DFT results

inward diffusion of H at the Si/Ti-terminated C54-TiSi2(131) surface, axes a < b < c, 1.4 H atoms/nm², from its most stable site on the surface to that up to 2.15 Å deep
functional: BEEF-vdW on rescaled rev-vdW-DF2 geometries
remark: not checked against measurements
overall barrier height excluding zero-point energy: 0.96 eV

wet-etch step in which aqueous H2O2 breaks the In-O bond of the In2O3 cluster model In(OH)2(H2O)-OIn(OH)2(H2O) while keeping its own O-O bond, with 3 extra explicit water molecules and 1 M etchant, route where the new group first attaches to the metal
functional: B3LYP-D4/C-PCM
remark: this method missed its lab check; the metal has fewer neighbors than in many solids, so may react far more easily than its film; the metal may hold too few waters; ωB97M-V's barriers on metals are below measured ones; forms with a further bridge, which can be much lower, were left out
ΔG at 25 °C from the lower to the upper of the two points defining the ωB97M-V barrier: 32.9 kJ/mol

aqueous cleavage of the Si-O bond of Si-OH at a corner of the cage Si4O6, whose other corners bear H (a cluster model of SiO2) by HF2⁻, associative attack at 1 molar etchant, with 3 more water molecules included explicitly
functional: ωB97M-V/C-PCM//B3LYP-D4
remark: this method missed its lab check
effective activation Gibbs energy at 25 °C (maximum rise above the lowest preceding minimum, reactants included): 37.7 kJ/mol
log10 of the Eyring rate constant per bond (s⁻¹) at 25 °C and 1 M etchant: 6.2

In-Zn-O in the amorphous phase (In:Zn at. ratio 1:1), Zn atom (bonded to 4 O; 2.87 Å from the defect) at an O vacancy with one H 4.6 Å away (charge -1; as H on metal; the missing O was bonded to 3 In and 1 Zn; the metals nearest to the vacant site are In at 1.7 Å, In at 2.3 Å, In at 2.5 Å, In at 2.5 Å and Zn at 3.5 Å)
functional: r2SCAN
remark: such values missed their lab check; a learned potential made the glass; it may ionize in a larger cell; metals trap two of the electrons, and in HSE06 such forms are almost never as stable as charge +1
C_Q (e²qQ/h) of ⁶⁷Zn: 29.0 MHz
η_Q: 0.36